DFT results

Within r²SCAN, an O atom (bonded to 3 In and 1 Zn; 2.46 Å from the defect) at an O vacancy (charge +2; the missing O was bonded to 2 In, 1 Ga and 1 Zn; nearest metals Ga at 2.1 Å, Zn at 2.4 Å, In at 2.4 Å, In at 2.6 Å and Ga at 3.2 Å) in a-In–Ga–Zn–O with cation ratio In:Ga:Zn = 2:1:2 (remark: not checked against measurements; a learned potential made the glass; without the cell's charged background, about 0.2 eV higher per unit of positive charge; with the core hole its sign may differ) is found to have a ΔEB(O 1s, initial state) with respect to the pristine-film O average of 0.43 eV and an initial-state oxygen 1s core-electron binding energy minus that of the same atom without the defect of 0.32 eV.